Computed values

r²SCAN+rVV10 run on HfW2O8 (hafnium tungstate) [P2_13, No. 198] finished: electron effective mass for density of states calculations = 11.09 m₀, density of states effective mass of holes m_dh = 11.10 m₀, minimum energy separation to the next conduction band for states near the CBM = 0.00 eV, lightest principal electron mass = 3.78 m₀, effective electron mass m_n* in the direction of largest mass = 3.78 m₀, energy separation between the CBM and the opposite-spin conduction band edge = 0.00 eV
r²SCAN+U run on Ba3CaTi4(PO4)8 [C2/m, No. 12], without spin polarization finished: V/N = 13 A^3/atom